Simulation summary

S2Te3Y6Zn [C2/m], Te-site P (P_Te) (site 1 of 2), 1 in 9 by HSE06 -> N(E) within ~0.4 eV of E_F 0.320 states/eV per atom
In2NTi6 [P-3m1], (10-10) slab, 15.3 Å film by LDA (remark: doubtful: it includes the strain energy of another functional's geometry) -> surface formation energy 1.89 J m-2